Calculated properties

Compound, Case, Theory, Remark, Result
"Co native oxide surface model: wurtzite CoO(0001), 5.7 OH/nm², all bridging", "reaction [C4H9O3P]H* + HfCl4 → [C4H9O3P]HfCl3* + HCl at a full inhibitor layer of butylphosphonic acid (bound by BuPO3H2 → PC4H10O3* + H*; 2.8 per nm²), 1.40 nm² supercell, gas pressure 10 Pa", transition-state theory on r2SCAN+rVV10, "not checked against measurements; a chelated product may be lower; the rate leaves out the wait in a deeper state, so may be far too fast; with estimated vibrations", "Arrhenius activation energy for product desorption into the gas phase at 250 °C 0.43 eV; log₁₀ of the Arrhenius prefactor for desorption of the gaseous reaction product, in s⁻¹, at 250 °C 15.9; log10 of the first-order rate constant for desorption of the gaseous product in s⁻¹ at 250 °C 11.8"
"amorphous WO3 with 4.1 OH per nm² (a model of tungsten's native oxide), carrying the product of O-H* + Ru(dmbd)(CO)3 → O-Ru(CO)3(dmbd·H)*", "reaction Ru(CO)3(dmbd·H)* + H2 → Ru(CO)2(dmbd·H)(H2)* + CO, surface cell area 1.46 nm²", r2SCAN+rVV10, one patch of a glass that a learned potential made; the saddle may be that of another motion, dTS(Ru–H) of the bond formed in the reaction 2.86 angstrom; Ru–C separation at the saddle point for the bond that breaks 3.94 angstrom; lower bound on the magnitude of the imaginary vibrational frequency at the transition state 70 cm⁻¹
bare Cu(111), "reaction [C8H17O3P]H* + RuO4 → [C8H17O3P]RuO3(OH)* at a full inhibitor layer of octylphosphonic acid (bound by OctPO3H2 → PC8H18O3* + ½ H2; 5.4 per nm²), less one molecule per cell,, 1.48 nm² cell", optB88-vdW//r2SCAN+rVV10, not checked against measurements; the reference layer relaxed to a lower form, "reaction energy with the products still adsorbed, referenced to the separated reactants -1.67 eV"
clean (100) surface of TiN, "reaction [C5H7O2]* + Mo(CO)6 → [C5H7O2]Mo(CO)5* + CO at a full inhibitor layer of acetylacetone (enol) (bound by Hacac → C5H7O2* + ½ H2; 3.4 per nm²), less one molecule per cell,, 1.78 nm² supercell, gas pressure 10 Pa", transition-state theory on optB88-vdW//r2SCAN+rVV10, "not checked against measurements; from a constrained structure, not a true saddle; the final products' energy is unknown; with estimated vibrations", "log10 of the site-normalized net reaction rate in s⁻¹ at 150 °C, with competing channels neglected -23.8; log10 of the site-normalized net reaction rate in s⁻¹ at 250 °C, with competing channels neglected -19.6; log10 of the site-normalized net reaction rate in s⁻¹ at 350 °C, with competing channels neglected -16.8"